Computed values

Sr2PbAl3Ge3H3 [R3] by GGA-PBEsol (remark: doubtful: the cell and its end members may not have kept one structure) → energy of mixing from SrAlGeH and PbAlGeH in the P3m1 structure 5.265 meV/atom